Ba6La2Al4O15 in P2/c by r2SCAN shifted to the HSE06 gap -> direct-transition absorption onset at α = 1 × 10⁴ cm⁻¹ 6.01 eV, calculated blueshift of the absorption onset from the bandgap 0.33 eV, direct-transition absorption onset at α = 10 × 10⁴ cm⁻¹ 6.39 eV, α_direct at λ = 589 nm 0.00 per μm, theoretical maximum power conversion efficiency of a 0.5 μm thick solar cell from direct absorption 0.0 %
C14H10HgN6S2 in C2/c by r2SCAN+rVV10 shifted to the HSE06 gap -> direct-transition absorption onset at α = 1 × 10⁴ cm⁻¹ 3.44 eV, calculated blueshift of the absorption onset from the bandgap 0.27 eV, direct-transition absorption onset at α = 10 × 10⁴ cm⁻¹ 3.69 eV, α_direct at λ = 589 nm 0.00 per μm, theoretical maximum power conversion efficiency of a 0.5 μm thick solar cell from direct absorption 1.6 %
Sr(ClO4)2·4H2O in P-1 by r2SCAN+rVV10 shifted to the HSE06 gap -> direct-transition absorption onset at α = 1 × 10⁴ cm⁻¹ 8.21 eV, calculated blueshift of the absorption onset from the bandgap 0.43 eV, direct-transition absorption onset at α = 10 × 10⁴ cm⁻¹ 9.28 eV, α_direct at λ = 589 nm 0.00 per μm, theoretical maximum power conversion efficiency of a 0.5 μm thick solar cell from direct absorption 0.0 %
C20H28Br2N8 in P-1 by r2SCAN+rVV10 shifted to the HSE06 gap -> direct-transition absorption onset at α = 1 × 10⁴ cm⁻¹ 3.81 eV, calculated blueshift of the absorption onset from the bandgap 0.03 eV, direct-transition absorption onset at α = 10 × 10⁴ cm⁻¹ 3.83 eV, α_direct at λ = 589 nm 0.00 per μm, theoretical maximum power conversion efficiency of a 0.5 μm thick solar cell from direct absorption 0.2 %
Mg2AtBr3 in P-3m1 by r2SCAN shifted to the HSE06 gap + spin-orbit coupling -> direct-transition absorption onset at α = 1 × 10⁴ cm⁻¹ 4.06 eV, calculated blueshift of the absorption onset from the bandgap 0.15 eV, direct-transition absorption onset at α = 10 × 10⁴ cm⁻¹ 5.00 eV, α_direct at λ = 589 nm 0.00 per μm, theoretical maximum power conversion efficiency of a 0.5 μm thick solar cell from direct absorption 0.0 %
HgCdRe2O8 in C2/m by r2SCAN+rVV10 shifted to the HSE06 gap -> direct-transition absorption onset at α = 1 × 10⁴ cm⁻¹ 3.70 eV, calculated blueshift of the absorption onset from the bandgap 0.12 eV, direct-transition absorption onset at α = 10 × 10⁴ cm⁻¹ 4.78 eV, α_direct at λ = 589 nm 0.00 per μm, theoretical maximum power conversion efficiency of a 0.5 μm thick solar cell from direct absorption 0.5 %
CuSiF6 in P-1 by r2SCAN shifted to the HSE06 gap -> direct-transition absorption onset at α = 1 × 10⁴ cm⁻¹ 4.82 eV, calculated blueshift of the absorption onset from the bandgap 0.02 eV, direct-transition absorption onset at α = 10 × 10⁴ cm⁻¹ 7.13 eV, α_direct at λ = 589 nm 0.00 per μm, theoretical maximum power conversion efficiency of a 0.5 μm thick solar cell from direct absorption 0.0 %
SrUTaO6 in P-31c by r2SCAN+U shifted to the HSE06 gap -> direct-transition absorption onset at α = 1 × 10⁴ cm⁻¹ 5.15 eV, calculated blueshift of the absorption onset from the bandgap 1.52 eV, direct-transition absorption onset at α = 10 × 10⁴ cm⁻¹ 5.51 eV, α_direct at λ = 589 nm 0.00 per μm, theoretical maximum power conversion efficiency of a 0.5 μm thick solar cell from direct absorption 0.1 %
Eu3WO6(BO3) in P63 by r2SCAN shifted to the HSE06 gap -> direct-transition absorption onset at α = 1 × 10⁴ cm⁻¹ 3.27 eV, calculated blueshift of the absorption onset from the bandgap 0.04 eV, direct-transition absorption onset at α = 10 × 10⁴ cm⁻¹ 3.34 eV, α_direct at λ = 589 nm 0.00 per μm, theoretical maximum power conversion efficiency of a 0.5 μm thick solar cell from direct absorption 2.4 %
Zn(NH3)CO3 in Pna21 by r2SCAN+rVV10 shifted to the HSE06 gap -> direct-transition absorption onset at α = 1 × 10⁴ cm⁻¹ 6.99 eV, calculated blueshift of the absorption onset from the bandgap 1.19 eV, direct-transition absorption onset at α = 10 × 10⁴ cm⁻¹ 7.75 eV, α_direct at λ = 589 nm 0.00 per μm, theoretical maximum power conversion efficiency of a 0.5 μm thick solar cell from direct absorption 0.0 %
SiC in P3m1 by r2SCAN shifted to the HSE06 gap -> direct-transition absorption onset at α = 1 × 10⁴ cm⁻¹ 4.48 eV, calculated blueshift of the absorption onset from the bandgap 1.85 eV, direct-transition absorption onset at α = 10 × 10⁴ cm⁻¹ 5.69 eV, α_direct at λ = 589 nm 0.00 per μm, theoretical maximum power conversion efficiency of a 0.5 μm thick solar cell from direct absorption 0.0 %
YI2F in Immm by r2SCAN+rVV10 shifted to the HSE06 gap -> direct-transition absorption onset at α = 1 × 10⁴ cm⁻¹ 3.92 eV, calculated blueshift of the absorption onset from the bandgap 0.58 eV, direct-transition absorption onset at α = 10 × 10⁴ cm⁻¹ 4.13 eV, α_direct at λ = 589 nm 0.00 per μm, theoretical maximum power conversion efficiency of a 0.5 μm thick solar cell from direct absorption 0.1 %
Sr3Ga10TiO20 in C2/m by r2SCAN shifted to the HSE06 gap -> direct-transition absorption onset at α = 1 × 10⁴ cm⁻¹ 4.71 eV, calculated blueshift of the absorption onset from the bandgap 0.12 eV, direct-transition absorption onset at α = 10 × 10⁴ cm⁻¹ 5.04 eV, α_direct at λ = 589 nm 0.00 per μm, theoretical maximum power conversion efficiency of a 0.5 μm thick solar cell from direct absorption 0.0 %
GdAlCl6 in C2 by r2SCAN+rVV10 shifted to the HSE06 gap -> direct-transition absorption onset at α = 1 × 10⁴ cm⁻¹ 5.74 eV, calculated blueshift of the absorption onset from the bandgap 0.16 eV, direct-transition absorption onset at α = 10 × 10⁴ cm⁻¹ 6.66 eV, α_direct at λ = 589 nm 0.00 per μm, theoretical maximum power conversion efficiency of a 0.5 μm thick solar cell from direct absorption 0.0 %
Mg3FeSi2O8 in P21/c by r2SCAN+U shifted to the HSE06 gap -> direct-transition absorption onset at α = 1 × 10⁴ cm⁻¹ 6.07 eV, calculated blueshift of the absorption onset from the bandgap 2.10 eV, direct-transition absorption onset at α = 10 × 10⁴ cm⁻¹ 6.73 eV, α_direct at λ = 589 nm 0.00 per μm, theoretical maximum power conversion efficiency of a 0.5 μm thick solar cell from direct absorption 0.0 %
Na2UW2O10 in P-1 by r2SCAN shifted to the HSE06 gap -> direct-transition absorption onset at α = 1 × 10⁴ cm⁻¹ 4.32 eV, calculated blueshift of the absorption onset from the bandgap 0.21 eV, direct-transition absorption onset at α = 10 × 10⁴ cm⁻¹ 4.79 eV, α_direct at λ = 589 nm 0.00 per μm, theoretical maximum power conversion efficiency of a 0.5 μm thick solar cell from direct absorption 0.0 %
(C8H12N2)(C2H2O4) in P-1 by r2SCAN+rVV10 shifted to the HSE06 gap -> direct-transition absorption onset at α = 1 × 10⁴ cm⁻¹ 4.28 eV, calculated blueshift of the absorption onset from the bandgap 0.00 eV, direct-transition absorption onset at α = 10 × 10⁴ cm⁻¹ 4.49 eV, α_direct at λ = 589 nm 0.00 per μm, theoretical maximum power conversion efficiency of a 0.5 μm thick solar cell from direct absorption 0.0 %
Cs2LiErBr6 in R-3m by r2SCAN+rVV10 shifted to the HSE06 gap (remark: 4f levels left out) -> direct-transition absorption onset at α = 1 × 10⁴ cm⁻¹ 5.68 eV, calculated blueshift of the absorption onset from the bandgap 0.22 eV, direct-transition absorption onset at α = 10 × 10⁴ cm⁻¹ 5.83 eV, α_direct at λ = 589 nm 0.00 per μm, theoretical maximum power conversion efficiency of a 0.5 μm thick solar cell from direct absorption 0.0 %
Al3BN4 in Cm by r2SCAN shifted to the HSE06 gap -> direct-transition absorption onset at α = 1 × 10⁴ cm⁻¹ 5.32 eV, calculated blueshift of the absorption onset from the bandgap 0.04 eV, direct-transition absorption onset at α = 10 × 10⁴ cm⁻¹ 6.35 eV, α_direct at λ = 589 nm 0.00 per μm, theoretical maximum power conversion efficiency of a 0.5 μm thick solar cell from direct absorption 0.0 %
KLi3B4O8 in R-3 by r2SCAN shifted to the HSE06 gap -> direct-transition absorption onset at α = 1 × 10⁴ cm⁻¹ 7.52 eV, calculated blueshift of the absorption onset from the bandgap 0.40 eV, direct-transition absorption onset at α = 10 × 10⁴ cm⁻¹ 8.50 eV, α_direct at λ = 589 nm 0.00 per μm, theoretical maximum power conversion efficiency of a 0.5 μm thick solar cell from direct absorption 0.0 %
SrCaCuF6 in P-31c by r2SCAN shifted to the HSE06 gap -> direct-transition absorption onset at α = 1 × 10⁴ cm⁻¹ 4.51 eV, calculated blueshift of the absorption onset from the bandgap 0.05 eV, direct-transition absorption onset at α = 10 × 10⁴ cm⁻¹ 7.68 eV, α_direct at λ = 589 nm 0.00 per μm, theoretical maximum power conversion efficiency of a 0.5 μm thick solar cell from direct absorption 0.0 %
CaSbF5 in P21/c by r2SCAN shifted to the HSE06 gap -> direct-transition absorption onset at α = 1 × 10⁴ cm⁻¹ 6.22 eV, calculated blueshift of the absorption onset from the bandgap 0.44 eV, direct-transition absorption onset at α = 10 × 10⁴ cm⁻¹ 6.53 eV, α_direct at λ = 589 nm 0.00 per μm, theoretical maximum power conversion efficiency of a 0.5 μm thick solar cell from direct absorption 0.0 %
AmP3O9 in C2221 by r2SCAN shifted to the HSE06 gap -> direct-transition absorption onset at α = 1 × 10⁴ cm⁻¹ 3.68 eV, calculated blueshift of the absorption onset from the bandgap 0.06 eV, direct-transition absorption onset at α = 10 × 10⁴ cm⁻¹ 8.08 eV, α_direct at λ = 589 nm 0.00 per μm, theoretical maximum power conversion efficiency of a 0.5 μm thick solar cell from direct absorption 0.3 %
BaAl(BO3)F2 in P-62c by r2SCAN shifted to the HSE06 gap -> direct-transition absorption onset at α = 1 × 10⁴ cm⁻¹ 8.96 eV, calculated blueshift of the absorption onset from the bandgap 0.66 eV, direct-transition absorption onset at α = 10 × 10⁴ cm⁻¹ 9.15 eV, α_direct at λ = 589 nm 0.00 per μm, theoretical maximum power conversion efficiency of a 0.5 μm thick solar cell from direct absorption 0.0 %